trigonal BaSi2 in P-3m1, +1.5% biaxial strain in the (11-20) plane
functional: LDA
density of states within about 0.2 eV of the Fermi energy: 0.318 states/eV per atom
mean carrier speed at the Fermi energy: 5.566 10⁵ m/s

BiLa4S7 in P-4m2, at 2 GPa
functional: r2SCAN
length of lattice vector a: 4.081 angstrom
c-axis lattice parameter: 17.01 angstrom
mass per unit volume: 5.798 g/cc
nearest-neighbor distance averaged over all atoms: 2.892 angstrom
shortest bond length from Bi to its first coordination sphere: 2.885 angstrom
distance from bismuth to the furthest atom in its first coordination sphere: 2.885 angstrom